Calculated properties

With DFT-r2SCAN, we obtain for Ta4Ni2N (tantalum nickel nitride) [Fd-3m, no. 227] a pressure derivative of the highest mode frequency of 3.6 cm-1/GPa, a Grueneisen coefficient of the highest-lying vibrational mode of 1.53, a lowest Grüneisen parameter among modes from 50 cm-1 upward of 0.6 and a B0 of 259 GPa.
With r²SCAN+rVV10, we obtain for B1 lanthanum monoarsenide a pressure derivative of the highest mode frequency of 3.5 cm-1/GPa, a Grueneisen coefficient of the highest-lying vibrational mode of 2.00, a lowest Grüneisen parameter among modes from 50 cm-1 upward of 2.0 and a B0 of 72 GPa. As measured, LaAs (Fm-3m) has a bulk modulus of 92 GPa.